DFT results

Crystal; Theory; Remark; Minimum energy thermochemically required for the reaction at 0 K [eV]
gas-phase ion-pair formation e⁻ + Si(OMe)3(O2CH) → Si(OMe)2(O2CH)⁺ + OCH3⁻ + e⁻; r2SCAN-D4//ωB97X-D3(BJ); not checked against measurements; 9.41
reaction Rh(O)H₂(g) + e⁻ → Rh(O)H⁺(g) + H(g) + 2e⁻; ωB97M-V//ωB97X-D3(BJ); not checked against measurements; 11.57
dissociative (e,2e) reaction of gas-phase InCl(OH₂) leading to neutral In(OH₂) and the Cl⁺ ion; ωB97M-V//ωB97X-D3(BJ); not checked against measurements; 17.62
gas-phase dissociative ionization e⁻ + CuCp(PF3) → CuCp + PF3⁺ + 2 e⁻; B2GP-PLYP-D3(BJ)//ωB97X-D3(BJ); not checked against measurements; 13.34